Calculated properties

Formula & Space group & System & Method & Remark & Result \\
\hline
Na32Mn7TiO32 (sodium manganese titanium oxide) & #1 & - & r2SCAN+U & - & mean atomic volume 13.4 Å3/atom \\
beta-LiAl & Fd-3m & (111) surface & r2SCAN & - & vacuum work function 3.18 eV \\
CaTi3O7 (calcium titanium oxide) & #62 & - & HSE06 & - & calculated minimum direct energy gap 4.64 eV \\
CsNb3O8 (cesium niobium oxide) & #11 & - & r2SCAN & - & mass density 4.46 g cm⁻³; signed distance to the hull of all other phases (positive above) 57 meV atom⁻¹; cohesion energy 6.36 eV/atom \\
CsAg3Se2 (cesium silver selenide) & #12 & - & r2SCAN & - & ΔE_f -0.54 eV/atom \\
LaBiO3 (lanthanum bismuth oxide) & #161 & - & HSE06 & - & ΔE_f -2.29 eV/atom \\
Pd2ZrGe & P63/mmc & - & r2SCAN & - & net magnetic moment μ 0.00 μB/atom \\
Pd-Tl compound Pd2Tl & #62 & (101) facet & r2SCAN & - & vacuum work function 4.28 eV \\
ordered CdGe0.5Si0.5P2 & #82 & H in an interstitial position & r2SCAN, against HSE06's band edges & - & donor ionization energy ΔE_D from the conduction band edge 0.71 eV; ionisation energy of the defect's deepest level with respect to the closer band edge 0.71 eV; E_A − E_V 1.37 eV; H⁺ interstitial formation energy at the valence band edge 0.52 eV \\
ZrTi3N4 & Pm-3m & - & r2SCAN+rVV10 & - & mass density 5.93 g cm⁻³; signed distance to the hull of all other phases (positive above) 75 meV atom⁻¹; cohesion energy 6.94 eV/atom; DOS(E_F) 0.41 per eV per atom \\
Cu2ZnAlF7 (copper zinc aluminum fluoride) & #74 & - & r2SCAN & - & mean atomic volume 11.6 Å3/atom \\
Fe-Zn compound Fe2Zn5 & #166 & - & r2SCAN & the magnetic order is undecided & net magnetic moment μ 0.77 μB/atom \\